In2S3 (R-3c), +1.5% shear strain between [0001] and [1-100]; DFT (LDA); energy relative to the unstrained cell 0.309 meV/atom; shear stress 0.312 GPa
Cd3MgSe4 (P-43m); DFT-HSE06; calculated band gap 2.04 eV